Simulation summary

## conversion of [Sb(OH)₆]⁻ by C₂H₂O₄ into [Sb(C₂O₄)(OH)₄]⁻ plus 2 H₂O in aqueous solution, ligand, in any protonation state: oxalate
PBE0-D3(BJ)/SMD//B3LYP-D4 with 12 explicit outer waters results
remark: not checked against measurements, and ωB97M-V/SMD's mean absolute error on binding constants is 2.5 log units
log_10 K (25 °C): 8.0

## the aqueous equilibrium [RuO(OH)4] + H3PO4 ⇌ [RuO2(H2PO4)(OH)(H2O)] + H2O, ligand, in any protonation state: phosphate
LC-ωPBE-D3(BJ)/SMD//B3LYP-D4 with no outer waters results
remark: not checked against measurements, and ωB97M-V/SMD's mean absolute error on binding constants is 9.3 log units; a closed shell was kept, though an open one is lower
log_10 K (25 °C): -1.9

## the aqueous equilibrium [Ru(OH)4(H2O)2] + C2H4O2 ⇌ [Ru(C2H3O2)(OH)3(H2O)2] + H2O, ligand, in any protonation state: acetate
r2SCAN-D4/SMD//B3LYP-D4 with 12 explicit outer waters results
remark: not checked against measurements, and ωB97M-V/SMD's mean absolute error on binding constants is 2.5 log units
log_10 K (25 °C): 2.3

## the aqueous equilibrium [Ge(H3SiO4)(OH)4]⁻ + H4SiO4 ⇌ [Ge(H3SiO4)2(OH)3]⁻ + H2O, ligand, in any protonation state: silicate
ωB97M-V/C-PCM//B3LYP-D4 with no outer waters results
remark: not checked against measurements, and ωB97M-V/SMD's mean absolute error on binding constants is 9.3 log units
log_10 K (25 °C): 1.6

## [WO(OH)₃(H₂O)₂](aq) + C₂H₄O₂(aq) = [WO(C₂H₃O₂)(OH)₂(H₂O)₂](aq) + H₂O, ligand, in any protonation state: acetate
PBE0-D3(BJ)/SMD//B3LYP-D4 with no outer waters results
remark: not checked against measurements, and ωB97M-V/SMD's mean absolute error on binding constants is 9.3 log units
log_10 K (25 °C): 3.5

## conversion of [Ti(PO₄)(OH)₃(H₂O)]²⁻ and H₃PO₄ to [Ti(HPO₄)₂(OH)₂(H₂O)]²⁻ and H₂O in the aqueous phase, ligand, in any protonation state: phosphate
DLPNO-CCSD(T)/CBS//B3LYP-D4 plus ωB97M-V/SMD solvation with no outer waters results
remark: not checked against measurements, and ωB97M-V/SMD's mean absolute error on binding constants is 9.3 log units
log_10 K (25 °C): 13.6

## conversion of [Hf(C₂O₄)₂(OH)₂(H₂O)]²⁻ and C₂H₂O₄ to [Hf(C₂O₄)₃(H₂O)₂]²⁻ and H₂O in the aqueous phase, ligand, in any protonation state: oxalate
r2SCAN-D4/SMD//B3LYP-D4 with no outer waters results
remark: not checked against measurements, and ωB97M-V/SMD's mean absolute error on binding constants is 9.3 log units
log_10 K (25 °C): 13.9

## the aqueous equilibrium [WO4]²⁻ + C2H6O2 ⇌ [WO3(C2H4O2)(H2O)]²⁻, ligand, in any protonation state: ethylene glycol
DLPNO-CCSD(T)/CBS//B3LYP-D4 plus ωB97M-V/SMD solvation with no outer waters results
remark: not checked against measurements, and ωB97M-V/SMD's mean absolute error on binding constants is 9.3 log units
log_10 K (25 °C): -6.9

## conversion of [Hf(C₂O₄)(OH)₄]²⁻ and C₂H₂O₄ to [Hf(C₂O₄)₂(OH)₂(H₂O)]²⁻ and H₂O in the aqueous phase, ligand, in any protonation state: oxalate
r2SCAN-D4/SMD//B3LYP-D4 with 12 explicit outer waters results
remark: not checked against measurements, and ωB97M-V/SMD's mean absolute error on binding constants is 2.5 log units
log_10 K (25 °C): 16.6

## the aqueous equilibrium [MoO(OH)3(H2O)] + H4SiO4 ⇌ [MoO(H3SiO4)(OH)2(H2O)2], ligand, in any protonation state: silicate
r2SCAN-D4/SMD//B3LYP-D4 with 12 explicit outer waters results
remark: not checked against measurements, and ωB97M-V/SMD's mean absolute error on binding constants is 2.5 log units
log_10 K (25 °C): -1.9

## the aqueous equilibrium [Pt(OH)4(H2O)2] + C2H2O4 ⇌ [Pt(C2O4)(OH)2(H2O)2] + 2 H2O, ligand, in any protonation state: oxalate
LC-ωPBE-D3(BJ)/SMD//B3LYP-D4 with no outer waters results
remark: not checked against measurements, and ωB97M-V/SMD's mean absolute error on binding constants is 9.3 log units
log_10 K (25 °C): 14.2

## aqueous complexation reaction [Hf(OH)₂(H₂O)₆]2+ + C₆H₆O = [Hf(C₆H₅O)(OH)(H₂O)₆]2+ + H₂O, ligand, in any protonation state: phenolate
PBE0-D3(BJ)/SMD//B3LYP-D4 with 12 explicit outer waters results
remark: not checked against measurements, and ωB97M-V/SMD's mean absolute error on binding constants is 2.5 log units
log_10 K (25 °C): 2.1

## aqueous-phase addition reaction [MoO₄]²⁻ + C₇H₆O₃ → [MoO₃(C₇H₄O₃)(H₂O)]²⁻, ligand, in any protonation state: salicylate
ωB97M-V/SMD//B3LYP-D4 with 12 explicit outer waters results
remark: not checked against measurements, and ωB97M-V/SMD's mean absolute error on binding constants is 2.5 log units
log_10 K (25 °C): 3.0
Δ_rG° at 25 °C: -17.2 kJ mol⁻¹

## aqueous complexation reaction [Hf(C₅H₇O₂)(OH)(H₂O)₄]2+ + C₅H₈O₂ = [Hf(C₅H₇O₂)₂(H₂O)₄]2+ + H₂O, ligand, in any protonation state: acetylacetonate
r2SCAN-D4/SMD//B3LYP-D4 with 12 explicit outer waters results
remark: not checked against measurements, and ωB97M-V/SMD's mean absolute error on binding constants is 2.5 log units
log_10 K (25 °C): 4.9

## ligand-exchange equilibrium [Ge(OH)₅]⁻ + C₆H₅NO₂ ⇌ [Ge(C₆H₄NO₂)(OH)₄]⁻ + H₂O in water, ligand, in any protonation state: picolinate
PBE0-D3(BJ)/SMD//B3LYP-D4 with no outer waters results
remark: not checked against measurements, and ωB97M-V/SMD's mean absolute error on binding constants is 9.3 log units
log_10 K (25 °C): 4.2

## equilibrium [SiO(OH)₃]⁻ + C₉H₇NO ⇌ [Si(C₉H₆NO)(OH)₄]⁻ in aqueous solution, ligand, in any protonation state: 8-hydroxyquinolinate
ωB97M-V/SMD//B3LYP-D4 with no outer waters results
remark: not checked against measurements, and ωB97M-V/SMD's mean absolute error on binding constants is 9.3 log units
log_10 K (25 °C): -3.9
Δ_rG° at 25 °C: 22.5 kJ mol⁻¹

## the aqueous equilibrium [Pt(OH)4(H2O)2] + C2H7NO ⇌ [Pt(C2H6NO)(OH)3(H2O)] + 2 H2O, ligand, in any protonation state: ethanolamine
ωB97M-V/C-PCM//B3LYP-D4 with no outer waters results
remark: not checked against measurements, and ωB97M-V/SMD's mean absolute error on binding constants is 9.3 log units
log_10 K (25 °C): 17.0

## Ru(OH)₄(H₂O)₂ + C₄H₆O₆ = Ru(C₄H₃O₆)(OH)(H₂O)₂ + 3 H₂O (aqueous), ligand, in any protonation state: L-tartrate
r2SCAN-D4/SMD//B3LYP-D4 with no outer waters results
remark: not checked against measurements, and ωB97M-V/SMD's mean absolute error on binding constants is 9.3 log units
log_10 K (25 °C): 13.8

## conversion of [TiO(OH)₄]²⁻ and C₆H₆O₃ to [TiO(C₆H₅O₃)(OH)₃]²⁻ and H₂O in the aqueous phase, ligand, in any protonation state: maltolate
ωB97M-V/SMD//B3LYP-D4 with no outer waters results
remark: not checked against measurements, and ωB97M-V/SMD's mean absolute error on binding constants is 9.3 log units
log_10 K (25 °C): 5.1
Δ_rG° at 25 °C: -29.2 kJ mol⁻¹

## aqueous 1:1 reaction between [Ge(OH)₆]²⁻ and neutral C₄H₆O₅ yielding [Ge(C₄H₃O₅)(OH)₃]²⁻ with loss of 3 H₂O, ligand, in any protonation state: L-malate
ωB97M-V/SMD//B3LYP-D4 with no outer waters results
remark: not checked against measurements, and ωB97M-V/SMD's mean absolute error on binding constants is 9.3 log units
log_10 K (25 °C): 25.1
Δ_rG° at 25 °C: -143.2 kJ mol⁻¹

## the aqueous equilibrium [Ti(OH)4(H2O)2] + NH3 ⇌ [Ti(NH3)(OH)4(H2O)] + H2O
ωB97M-V/SMD//B3LYP-D4 with no outer waters results
remark: not checked against measurements, and ωB97M-V/SMD's mean absolute error on binding constants is 9.3 log units
log_10 K (25 °C): 3.0
Δ_rG° at 25 °C: -17.1 kJ mol⁻¹

## aqueous-phase addition reaction [WO₄]²⁻ + C₇H₆O₃ → [WO₂(C₇H₄O₃)(OH)₂]²⁻, ligand, in any protonation state: salicylate
ωB97M-V/SMD//B3LYP-D4 with no outer waters results
remark: not checked against measurements, and ωB97M-V/SMD's mean absolute error on binding constants is 9.3 log units
log_10 K (25 °C): 4.3
Δ_rG° at 25 °C: -24.8 kJ mol⁻¹

## equilibrium [WO₃(OH)]⁻ + C₂H₅NO₂ ⇌ [WO₂(C₂H₄NO₂)(OH)₂]⁻ in aqueous solution, ligand, in any protonation state: acetohydroxamate
r2SCAN-D4/SMD//B3LYP-D4 with no outer waters results
remark: not checked against measurements, and ωB97M-V/SMD's mean absolute error on binding constants is 9.3 log units
log_10 K (25 °C): 4.2

## the aqueous equilibrium [TeO(C2H4NO2)(OH)4]⁻ + C2H5NO2 ⇌ [TeO2(C2H4NO2)2(OH)]⁻ + 2 H2O, ligand, in any protonation state: glycinate
ωB97M-V/SMD//B3LYP-D4 with no outer waters results
remark: not checked against measurements, and ωB97M-V/SMD's mean absolute error on binding constants is 9.3 log units
log_10 K (25 °C): -7.0
Δ_rG° at 25 °C: 39.9 kJ mol⁻¹

## the aqueous equilibrium [TaO(OH)4(H2O)]⁻ + C2H6O2 ⇌ [Ta(C2H4O2)(OH)4]⁻ + 2 H2O, ligand, in any protonation state: ethylene glycol
PBE0-D3(BJ)/SMD//B3LYP-D4 with no outer waters results
remark: not checked against measurements, and ωB97M-V/SMD's mean absolute error on binding constants is 9.3 log units
log_10 K (25 °C): 4.7

## WO(OH)₃(H₂O)₂ + C₄H₆O₆ = WO(C₄H₄O₆)(OH)(H₂O) + 3 H₂O (aqueous), ligand, in any protonation state: L-tartrate
ωB97M-V/SMD//B3LYP-D4 with no outer waters results
remark: not checked against measurements, and ωB97M-V/SMD's mean absolute error on binding constants is 9.3 log units
log_10 K (25 °C): 5.4
Δ_rG° at 25 °C: -30.9 kJ mol⁻¹

## the aqueous equilibrium [TiO(OH)4]²⁻ + C3H6O3 ⇌ [TiO(C3H4O3)(OH)2]²⁻ + 2 H2O, ligand, in any protonation state: L-lactate
DLPNO-CCSD(T)/CBS//B3LYP-D4 plus ωB97M-V/SMD solvation with no outer waters results
remark: not checked against measurements, and ωB97M-V/SMD's mean absolute error on binding constants is 9.3 log units
log_10 K (25 °C): 16.1

## aqueous 1:1 reaction between [Si(C₂O₄)₂(OH)₂]²⁻ and neutral C₂H₂O₄ yielding [Si(C₂O₄)₃]²⁻ with loss of 2 H₂O, ligand, in any protonation state: oxalate
DLPNO-CCSD(T)/CBS//B3LYP-D4 plus ωB97M-V/SMD solvation with no outer waters results
remark: not checked against measurements, and ωB97M-V/SMD's mean absolute error on binding constants is 9.3 log units
log_10 K (25 °C): 11.0

## Hf(OH)₄(H₂O)₂ + C₆H₆O₃ = Hf(C₆H₅O₃)(OH)₃(H₂O) + 2 H₂O (aqueous), ligand, in any protonation state: maltolate
r2SCAN-D4/SMD//B3LYP-D4 with no outer waters results
remark: not checked against measurements, and ωB97M-V/SMD's mean absolute error on binding constants is 9.3 log units
log_10 K (25 °C): 9.0

## the aqueous equilibrium [Zr(OH)4(H2O)2] + C7H6O2 ⇌ [Zr(C7H5O2)(OH)3(H2O)2] + H2O, ligand, in any protonation state: benzoate
ωB97M-V/C-PCM//B3LYP-D4 with no outer waters results
remark: not checked against measurements, and ωB97M-V/SMD's mean absolute error on binding constants is 9.3 log units
log_10 K (25 °C): 5.6

## ligand-exchange equilibrium [WO₂(C₂O₄)(OH)(H₂O)]⁻ + C₂H₂O₄ ⇌ [WO₂(C₂HO₄)(C₂O₄)(H₂O)]⁻ + H₂O in water, ligand, in any protonation state: oxalate
ωB97M-V/SMD//B3LYP-D4 with 12 explicit outer waters plus a DLPNO-CCSD(T) correction found without them results
remark: not checked against measurements, and ωB97M-V/SMD's mean absolute error on binding constants is 2.5 log units; a structure keeps a stray imaginary mode; a species may have a lower form
log_10 K (25 °C): -5.4

## ligand-exchange equilibrium [Ta(C₂H₃O₂)(OH)₅]⁻ + C₂H₄O₂ ⇌ [TaO(C₂H₃O₂)₂(OH)₂(H₂O)]⁻ + H₂O in water, ligand, in any protonation state: acetate
DLPNO-CCSD(T)/CBS//B3LYP-D4 plus ωB97M-V/SMD solvation with no outer waters results
remark: not checked against measurements, and ωB97M-V/SMD's mean absolute error on binding constants is 9.3 log units
log_10 K (25 °C): 5.7